Computed values

r2SCAN+rVV10 run on NbPt2Se2STe3 [Cm] finished: density of states within about 0.4 eV of the Fermi level = 0.525 states/eV per atom, energy of mixing from NbPt2Se3Te3 and NbPt2S3Te3 in the Cm structure = -20.24 meV/atom